| compound | symmetry | functional | result |
|---|---|---|---|
| AlHf2B6 | P6/mmm | r2SCAN | 5d-projected local density of states at the Fermi level per eV per hafnium atom 0.35; 3p-projected local density of states at the Fermi level per eV per aluminum atom 0.014; 2p-projected local density of states at the Fermi level per eV per boron atom 0.083 |
| Al2Pd5ZrY2 | P4/mbm | r2SCAN | 4d-projected local density of states at the Fermi level per eV per yttrium atom 0.75; 4d-projected local density of states at the Fermi level per eV per zirconium atom 0.90; 4d-projected local density of states at the Fermi level per eV per palladium atom 0.23; 3p-projected local density of states at the Fermi level per eV per aluminum atom 0.44 |
| Al4Pt3MnY2 | P-4m2 | r2SCAN | 4d-projected local density of states at the Fermi level per eV per yttrium atom 0.79; 3d-projected local density of states at the Fermi level per eV per manganese atom 0.51; 5d-projected local density of states at the Fermi level per eV per platinum atom 0.23; 3p-projected local density of states at the Fermi level per eV per aluminum atom 0.46 |
| SnZr4C2S | P-6m2 | r2SCAN | 4d-projected local density of states at the Fermi level per eV per zirconium atom 0.55; 5s-projected local density of states at the Fermi level per eV per tin atom 0.052; 5p-projected local density of states at the Fermi level per eV per tin atom 0.40; 2p-projected local density of states at the Fermi level per eV per carbon atom 0.077; 3p-projected local density of states at the Fermi level per eV per sulfur atom 0.051 |
| Ru3Sc2Si | P6_3/mmc | r2SCAN | 3d-projected local density of states at the Fermi level per eV per scandium atom 0.48; 4d-projected local density of states at the Fermi level per eV per ruthenium atom 0.75; 3p-projected local density of states at the Fermi level per eV per silicon atom 0.25 |
| Mg4In15Ga | P4/mmm | r2SCAN | 5s-projected local density of states at the Fermi level per eV per indium atom 0.13; 5p-projected local density of states at the Fermi level per eV per indium atom 0.30; 4s-projected local density of states at the Fermi level per eV per gallium atom 0.15; 4p-projected local density of states at the Fermi level per eV per gallium atom 0.30 |
| In6Ni4Y | I-42m | r2SCAN | 4d-projected local density of states at the Fermi level per eV per yttrium atom 0.33; 3d-projected local density of states at the Fermi level per eV per nickel atom 0.40; 5s-projected local density of states at the Fermi level per eV per indium atom 0.018; 5p-projected local density of states at the Fermi level per eV per indium atom 0.16 |
| beta-ditantalum hydride | C222 | r2SCAN | 5d-projected local density of states at the Fermi level per eV per tantalum atom 0.65; 1s-projected local density of states at the Fermi level per eV per hydrogen atom 0.007 |
| Bi3Sn4 | R-3m | r2SCAN+rVV10 | 5s-projected local density of states at the Fermi level per eV per tin atom 0.099; 5p-projected local density of states at the Fermi level per eV per tin atom 0.30; 6s-projected local density of states at the Fermi level per eV per bismuth atom 0.030; 6p-projected local density of states at the Fermi level per eV per bismuth atom 0.40 |
| GaAlBi | P-1 | r2SCAN | 4s-projected local density of states at the Fermi level per eV per gallium atom 0.11; 4p-projected local density of states at the Fermi level per eV per gallium atom 0.26; 3p-projected local density of states at the Fermi level per eV per aluminum atom 0.23; 6s-projected local density of states at the Fermi level per eV per bismuth atom 0.052; 6p-projected local density of states at the Fermi level per eV per bismuth atom 0.35 |
| Au2Rb4Cs2O | I4/mmm | r2SCAN | 5d-projected local density of states at the Fermi level per eV per gold atom 0.008; 2p-projected local density of states at the Fermi level per eV per oxygen atom 0.19 |
| Bi2WSc6 | P-62m | r2SCAN | 3d-projected local density of states at the Fermi level per eV per scandium atom 0.44; 5d-projected local density of states at the Fermi level per eV per tungsten atom 0.059; 6s-projected local density of states at the Fermi level per eV per bismuth atom 0.004; 6p-projected local density of states at the Fermi level per eV per bismuth atom 0.043 |
| ZnCu2Sc3 | P-3m1 | r2SCAN | 3d-projected local density of states at the Fermi level per eV per scandium atom 0.81; 3d-projected local density of states at the Fermi level per eV per copper atom 0.11; 3d-projected local density of states at the Fermi level per eV per zinc atom 0.014 |
| In5Ag13 | Pm | r2SCAN | 4d-projected local density of states at the Fermi level per eV per silver atom 0.040; 5s-projected local density of states at the Fermi level per eV per indium atom 0.078; 5p-projected local density of states at the Fermi level per eV per indium atom 0.40 |
| ordered CaIr2Ge1.5Si0.5 | P-4m2 | r2SCAN | 3d-projected local density of states at the Fermi level per eV per calcium atom 0.29; 5d-projected local density of states at the Fermi level per eV per iridium atom 0.39; 4s-projected local density of states at the Fermi level per eV per germanium atom 0.052; 4p-projected local density of states at the Fermi level per eV per germanium atom 0.29; 3p-projected local density of states at the Fermi level per eV per silicon atom 0.41 |
| Au10Cu2Sr | Fmmm | r2SCAN | 4d-projected local density of states at the Fermi level per eV per strontium atom 0.25; 3d-projected local density of states at the Fermi level per eV per copper atom 0.094; 5d-projected local density of states at the Fermi level per eV per gold atom 0.067 |
| GaMoZr2 | P4/mmm | r2SCAN | 4d-projected local density of states at the Fermi level per eV per zirconium atom 0.47; 4d-projected local density of states at the Fermi level per eV per molybdenum atom 0.81; 4s-projected local density of states at the Fermi level per eV per gallium atom 0.013; 4p-projected local density of states at the Fermi level per eV per gallium atom 0.36 |
| Ti2CuAu | P4mm | r2SCAN | 3d-projected local density of states at the Fermi level per eV per titanium atom 0.67; 3d-projected local density of states at the Fermi level per eV per copper atom 0.056; 5d-projected local density of states at the Fermi level per eV per gold atom 0.047 |
| Al3Ga2Zn2 | C2/m | r2SCAN | 3d-projected local density of states at the Fermi level per eV per zinc atom 0.015; 4s-projected local density of states at the Fermi level per eV per gallium atom 0.11; 4p-projected local density of states at the Fermi level per eV per gallium atom 0.29; 3p-projected local density of states at the Fermi level per eV per aluminum atom 0.24 |
| Pd9VSb2 | P4/mmm | r2SCAN | 3d-projected local density of states at the Fermi level per eV per vanadium atom 1.83; 4d-projected local density of states at the Fermi level per eV per palladium atom 0.40; 5s-projected local density of states at the Fermi level per eV per antimony atom 0.036; 5p-projected local density of states at the Fermi level per eV per antimony atom 0.76 |
| Au7Pd5Sr | Imm2 | r2SCAN | 4d-projected local density of states at the Fermi level per eV per strontium atom 0.17; 4d-projected local density of states at the Fermi level per eV per palladium atom 0.57; 5d-projected local density of states at the Fermi level per eV per gold atom 0.11 |
| PaCe2O6 | Immm | r2SCAN | 5d-projected local density of states at the Fermi level per eV per cerium atom 0.019; 4f-projected local density of states at the Fermi level per eV per cerium atom 2.22; 6d-projected local density of states at the Fermi level per eV per protactinium atom 0.012; 5f-projected local density of states at the Fermi level per eV per protactinium atom 0.084; 2p-projected local density of states at the Fermi level per eV per oxygen atom 0.019 |
| Al2Ru2Mg | P4/mbm | r2SCAN | 4d-projected local density of states at the Fermi level per eV per ruthenium atom 0.56; 3p-projected local density of states at the Fermi level per eV per aluminum atom 0.13 |
| Ga5Co10Mn4Cr | R-3m | r2SCAN | 3d-projected local density of states at the Fermi level per eV per chromium atom 1.14; 3d-projected local density of states at the Fermi level per eV per manganese atom 0.44; 3d-projected local density of states at the Fermi level per eV per cobalt atom 0.57; 4s-projected local density of states at the Fermi level per eV per gallium atom 0.022; 4p-projected local density of states at the Fermi level per eV per gallium atom 0.14 |